hybrid DFT (HSE06) gives alpha-Al2S3 [P61] (no spin) a formation energy from the elements of -1.20 eV atom⁻¹. When Al2S3 (P61) is measured, the formation enthalpy is -1.5 eV/atom (298 K, combustion microbomb calorimetry).